Calculated properties

ZrSnGeSiO8 (No. 82) by PBE => mixing energy relative to Zr2GeSiO8 and Sn2GeSiO8 in the I-4 structure -7.420 meV per atom